Computed values

compound  space group  case  method  remark  formation enthalpy [eV]
Ga5RhSc  P4/mmm, No. 123  neutral Rh monovacancy, 28-atom cell, from the pure elements  DFT-PBEsol  -  2.2
Ni3Cr  P63/mmc, No. 194  neutral Ni monovacancy, 24-atom cell, Ni-rich  DFT-HSE06  doubtful: it includes the strain energy of another functional's geometry  0.7
PdSnS  P213  neutral S-on-Pd antisite, 24-atom cell, from the pure elements  DFT (LDA)  doubtful: it includes the strain energy of another functional's geometry  0.7
BeCu2Cl4  I-42m  neutral Cl vacancy, 35-atom cell, from the pure elements  DFT-r2SCAN  -  4.1